DFT results

formula  symmetry  system  functional  remark  result
β-AuSe  C2/m  -  DFT (LDA)  -  near-Fermi-level density of states (DOS, window half-width ≈ 0.2 eV) 0.088 states/eV per atom
intermetallic RuRh  Pmmn  -  SOGGA  -  near-Fermi-level density of states (DOS, window half-width ≈ 0.2 eV) 1.001 states/eV per atom; average band velocity magnitude at EF 5.020 10⁵ m/s
intermetallic CaZn2In  Fm-3m  -  r²SCAN-L  -  near-Fermi-level density of states (DOS, window half-width ≈ 0.2 eV) 0.331 states/eV per atom
cesium sodium zinc fluoride Cs2NaZnF6  Fm-3m  external pressure of 8 GPa  HSEsol  doubtful: the average over energy may be far from the value at the Fermi level itself, and can even change the other way  near-Fermi-level density of states (DOS, window half-width ≈ 0.2 eV) 0.800 states/eV per atom
intermetallic ZrPtGa  P63/mmc  +0.75% [11-20] uniaxial strain  DFT-PBEsol  -  near-Fermi-level density of states (DOS, window half-width ≈ 0.2 eV) 0.530 states/eV per atom; ΔE vs. the undeformed cell 0.774 meV per atom; σ (uniaxial, tension positive) 1.617 GPa
intermetallic HfNiCuIn  F-43m  biaxially strained by -2% in the (001) plane  DFT-PBEsol  -  near-Fermi-level density of states (DOS, window half-width ≈ 0.2 eV) 0.421 states/eV per atom; average band velocity magnitude at EF 4.233 10⁵ m/s; ΔE vs. the undeformed cell 5.077 meV per atom; mean in-plane stress (negative in compression) -2.907 GPa
intermetallic MgPd5  P-62m  -  DFT-HSE06  -  near-Fermi-level density of states (DOS, window half-width ≈ 0.2 eV) 0.757 states/eV per atom
Ta3Ge5As  C2  -  HISS  -  near-Fermi-level density of states (DOS, window half-width ≈ 0.2 eV) 0.238 states/eV per atom